Formula	Space group	Theory	Result
TiMo2CN2	#8	SevenNet-l3i5 (machine-learned potential)	energy of formation -0.70 eV/atom
ordered Hg0.75Zn0.25Se0.75Te0.25	#6	optPBE-vdW	lowest optical phonon at the zone centre (negative if imaginary) 12.61 cm⁻¹